Computed values

When a Ga dangling-bond site backed by three N and substituted with Zn, near the interface of Si3N4 on the polar orientations of Al0.25Ga0.75N (0.6 Å into the Al0.25Ga0.75N from interface 1, the metal face, (0001), of Al0.25Ga0.75N against Si3N4) is calculated with r2SCAN (remark: one site in one model; not checked against measurements), the passivation reaction energy (negative if exothermic) exchanging atoms with hcp Zn and α-Ga (Fermi level at mid-gap of Al0.25Ga0.75N) is 0.32 eV.